Ca2PtAu in Amm2, neutral Ca vacancy (next to 3 Au and 4 Pt), 24-atom cell, from the pure elements | r2SCAN | defect formation enthalpy ΔHf 3.04 eV
InGaPSb in I2_12_12_1, neutral vacancy on the phosphorus sublattice, relative to the pure elements, supercell of 32 atoms | HSE06 (remark: doubtful: it includes the strain energy of another functional's geometry) | defect formation enthalpy ΔHf 2.96 eV
W2Mo5 in I4/mmm, neutral tungsten-on-molybdenum antisite (next to 8 W), tungsten-rich, 35 atoms/cell | vdW-DF (remark: doubtful: it includes the strain energy of another functional's geometry) | defect formation enthalpy ΔHf 0.08 eV
MgHgZn4S6 in P3m1, neutral Mg-on-Zn antisite (site 1 of 4), 36-atom cell, from the pure elements | r2SCAN | defect formation enthalpy ΔHf -1.34 eV
V2CuAl in P4/mmm, neutral copper-on-vanadium antisite, relative to the pure elements, supercell of 32 atoms | r2SCAN | defect formation enthalpy ΔHf 0.74 eV
Mg6Ga5N in R-3c, neutral gallium-on-magnesium antisite, relative to the pure elements, supercell of 24 atoms | GAM (remark: doubtful: it includes the strain energy of another functional's geometry) | defect formation enthalpy ΔHf 0.39 eV
ScInAl2N4 in P3m1, neutral interstitial lithium, relative to the pure elements, supercell of 32 atoms | TPSS (remark: doubtful: it includes the strain energy of another functional's geometry) | defect formation enthalpy ΔHf 1.20 eV
RbAuC2 in P4/mmm, neutral interstitial copper, relative to the pure elements, supercell of 32 atoms | PBEsol+D3(BJ) (remark: doubtful: it includes the strain energy of another functional's geometry) | defect formation enthalpy ΔHf 1.72 eV
Ga8P3As5 in R3m, neutral vacancy on the arsenic sublattice (site 1 of 5), relative to the pure elements, supercell of 48 atoms | GAM (remark: doubtful: it includes the strain energy of another functional's geometry) | defect formation enthalpy ΔHf 2.44 eV
YIrZn4 in F-43m, neutral vacancy on the iridium sublattice, relative to the pure elements, supercell of 24 atoms | HSE06 (remark: doubtful: it includes the strain energy of another functional's geometry) | defect formation enthalpy ΔHf 3.49 eV
Hg7Se2Te5 in Cm, neutral vacancy on the mercury sublattice (site 7 of 7), relative to the pure elements, supercell of 42 atoms | HSE06 (remark: doubtful: it includes the strain energy of another functional's geometry) | defect formation enthalpy ΔHf 2.35 eV
MgPdCuO4 in Imma, neutral magnesium-on-palladium antisite, relative to the pure elements, supercell of 28 atoms | vdW-DF (remark: doubtful: it includes the strain energy of another functional's geometry) | defect formation enthalpy ΔHf -4.96 eV
Ca2PtPd3Ga4 in P-4m2, neutral calcium-on-palladium antisite (5-fold site), relative to the pure elements, supercell of 30 atoms | r2SCAN (remark: doubtful: it includes the strain energy of another functional's geometry) | defect formation enthalpy ΔHf 2.76 eV
Sn4Ge3 in P1, neutral Li interstitial, 28-atom cell, Ge-rich | HSE06 (remark: doubtful: it includes the strain energy of another functional's geometry) | defect formation enthalpy ΔHf -0.22 eV
La2RhSi3 in P6/mmm, neutral interstitial nitrogen, relative to the pure elements, supercell of 24 atoms | r2SCAN | defect formation enthalpy ΔHf -0.10 eV
Co2PtNi2Al5 in P4mm, neutral aluminum-on-nickel antisite (site 1 of 2), relative to the pure elements, supercell of 40 atoms | r2SCAN (remark: doubtful) | defect formation enthalpy ΔHf 2.00 eV
Ti6ZnAs2 in P31m, neutral Ti-on-Zn antisite, 54-atom cell, from the pure elements | PET-MAD-S 1.6 (machine-learned potential) | defect formation enthalpy ΔHf 0.85 eV
NaBaGaF6 in P312, neutral interstitial hydrogen, relative to the pure elements, supercell of 27 atoms | PBEsol | defect formation enthalpy ΔHf 2.35 eV
Ga2SSe2 in I41md, neutral Ga interstitial, 50-atom cell, from the pure elements | r2SCAN | defect formation enthalpy ΔHf 1.85 eV
Co3C2Se2O10 in C2/m, neutral vacancy on the cobalt sublattice (site 2 of 2), relative to the pure elements, supercell of 34 atoms | r2SCAN (remark: doubtful) | defect formation enthalpy ΔHf 3.70 eV
PtTiNb2S8 in P3m1, neutral platinum-on-sulfur antisite (site 5 of 8), relative to the pure elements, supercell of 36 atoms | rVV10 | defect formation enthalpy ΔHf 2.14 eV
Ti4VAl2C3 in R3m, neutral Ti vacancy (site 3 of 4), 40-atom cell, from the pure elements | r2SCAN+D3(BJ)-ATM | defect formation enthalpy ΔHf 4.85 eV
Ba4Se2IBr in P2/m, neutral interstitial hydrogen, relative to the pure elements, supercell of 32 atoms | HSE06 (remark: doubtful: it includes the strain energy of another functional's geometry) | defect formation enthalpy ΔHf -0.58 eV
Ti10PtSb5 in I422, neutral titanium-on-antimony antisite (next to 2 Pt and 8 Ti), relative to the pure elements, supercell of 32 atoms | rev-vdW-DF2 (remark: doubtful: it includes the strain energy of another functional's geometry) | defect formation enthalpy ΔHf 0.48 eV